DFT results

Within r2SCAN, TaNb3Ga2B2 in P3m1 is found to have a ratio of absorption cross-section to particle volume for a small sphere suspended in water at wavelengths of 400 to 700 nm of 10 μm²/μm³ and a ratio of absorption cross-section to particle volume for a small sphere suspended in water at wavelengths of 700 to 1350 nm of 5.2 μm²/μm³. Within r2SCAN, Sc4HfPd5 in No. 123 is found to have a ratio of absorption cross-section to particle volume for a small sphere suspended in water at wavelengths of 400 to 700 nm of 31 μm²/μm³ and a ratio of absorption cross-section to particle volume for a small sphere suspended in water at wavelengths of 700 to 1350 nm of 6.5 μm²/μm³. Within r2SCAN, La2Au2SnGe in No. 156 is found to have a ratio of absorption cross-section to particle volume for a small sphere suspended in water at wavelengths of 400 to 700 nm of 17 μm²/μm³ and a ratio of absorption cross-section to particle volume for a small sphere suspended in water at wavelengths of 700 to 1350 nm of 2.6 μm²/μm³. Within r2SCAN, TaV3Mn4 in No. 47 is found to have a ratio of absorption cross-section to particle volume for a small sphere suspended in water at wavelengths of 400 to 700 nm of 10 μm²/μm³ and a ratio of absorption cross-section to particle volume for a small sphere suspended in water at wavelengths of 700 to 1350 nm of 6.1 μm²/μm³. In2Ga3Bi2 in No. 12 was studied in r²SCAN+rVV10, where its ratio of absorption cross-section to particle volume for a small sphere suspended in water at wavelengths of 400 to 700 nm equals 7.8 μm²/μm³ and its ratio of absorption cross-section to particle volume for a small sphere suspended in water at wavelengths of 700 to 1350 nm equals 1.8 μm²/μm³. SrYSn6 in No. 123 was studied in r2SCAN, where its ratio of absorption cross-section to particle volume for a small sphere suspended in water at wavelengths of 400 to 700 nm equals 11 μm²/μm³ and its ratio of absorption cross-section to particle volume for a small sphere suspended in water at wavelengths of 700 to 1350 nm equals 2.2 μm²/μm³. Within r2SCAN, Sc3Rh2Si3 in Cmcm is found to have a ratio of absorption cross-section to particle volume for a small sphere suspended in water at wavelengths of 400 to 700 nm of 15 μm²/μm³ and a ratio of absorption cross-section to particle volume for a small sphere suspended in water at wavelengths of 700 to 1350 nm of 5.3 μm²/μm³. Within r²SCAN+rVV10, hexagonal Bi2Ge2Te5 in P-3m1 is found to have a ratio of absorption cross-section to particle volume for a small sphere suspended in water at wavelengths of 400 to 700 nm of 6.6 μm²/μm³ and a ratio of absorption cross-section to particle volume for a small sphere suspended in water at wavelengths of 700 to 1350 nm of 1.8 μm²/μm³. Within r2SCAN, Ti2Ru5GaB2 in No. 127 is found to have a ratio of absorption cross-section to particle volume for a small sphere suspended in water at wavelengths of 400 to 700 nm of 8.5 μm²/μm³ and a ratio of absorption cross-section to particle volume for a small sphere suspended in water at wavelengths of 700 to 1350 nm of 4.5 μm²/μm³. Within r2SCAN, Nb3RhIr2 in No. 123 is found to have a ratio of absorption cross-section to particle volume for a small sphere suspended in water at wavelengths of 400 to 700 nm of 8.6 μm²/μm³ and a ratio of absorption cross-section to particle volume for a small sphere suspended in water at wavelengths of 700 to 1350 nm of 5.9 μm²/μm³. Within r2SCAN, HfCoRhCu in No. 47 is found to have a ratio of absorption cross-section to particle volume for a small sphere suspended in water at wavelengths of 400 to 700 nm of 8.6 μm²/μm³ and a ratio of absorption cross-section to particle volume for a small sphere suspended in water at wavelengths of 700 to 1350 nm of 3.0 μm²/μm³. CuSn4 in No. 123 was studied in r2SCAN, where its ratio of absorption cross-section to particle volume for a small sphere suspended in water at wavelengths of 400 to 700 nm equals 7.7 μm²/μm³ and its ratio of absorption cross-section to particle volume for a small sphere suspended in water at wavelengths of 700 to 1350 nm equals 1.4 μm²/μm³.